r²SCAN+D4 gives ordered Na0.5Li0.5H in P4/mmm, no. 123 a calculated electronic band gap of 4.3 eV.
DFT (LDA) gives the (100) facet of MoTiSi2 in Imm2, no. 44 (6.2 Å thick layer) a calculated electronic band gap of 0.0 eV.
WC predicts that a (100) film of TiSi (about 7 Å thick, with V for the outermost Ti) has a calculated electronic band gap of 0.0 eV.
r²SCAN+rVV10 gives the (010) surface of LiInSe2 in Pna21 (17.1 Å film) a calculated electronic band gap of 2.2 eV. As measured, bulk LiInSe2 (Pna21) has a band gap of 2.83 eV (298 K).
DFT (LDA) predicts that a thin film exposing the (010) face of NiPtSi2 (roughly 12 angstroms thick, using the ordered phase's crystallographic axes, outermost platinum atoms replaced by iridium) has a calculated electronic band gap of 0.0 eV.
DFT-PBE gives WTaSi4 in F222, no. 22 a calculated electronic band gap of 0.0 eV.
revTPSS gives NiPtCu6 in P-6m2, no. 187 a calculated electronic band gap of 0.0 eV.
DFT-HSE06 predicts that the (100) facet of SnZnBeGeP4 in I-4, no. 82 (13.5 Å thick layer) has a calculated electronic band gap of 0.5 eV.
PW91 predicts that the (001) facet of Nb2TaC3 in I4/mmm, no. 139 (6.7 Å thick layer) has a calculated electronic band gap of 0.0 eV.
DFT (LDA) predicts that a sheet of HfZrSe4 in P21/m (1 layer) has a calculated electronic band gap of 0.4 eV.
DFT-r2SCAN gives the (10-10) facet of MoGe in P6/mmm, no. 191 (15.6 Å thick layer) a calculated electronic band gap of 0.0 eV.
HSE06@PBE predicts that the (11-20) facet of wurtzite CdSe in P6_3mc, no. 186 (4.3 Å thick layer) has a calculated electronic band gap of 3.0 eV. As measured, bulk CdSe (hexagonal, P63mc) has a band gap of 1.8 eV.
DFT-PBEsol gives NbTaO5 in P2/m, no. 10 a calculated electronic band gap of 2.7 eV.
DFT-PBE predicts that the (110) facet of L10 CuNi (3.5 Å thick layer) has a calculated electronic band gap of 0.0 eV.
DFT-PBE gives CsPbBr3 in I4/mcm a calculated electronic band gap of 1.6 eV.
DFT-PBEsol gives the (11-20) facet of Hf2AgN3 in R-3m, no. 166 (6.5 Å thick layer) a calculated electronic band gap of 1.7 eV.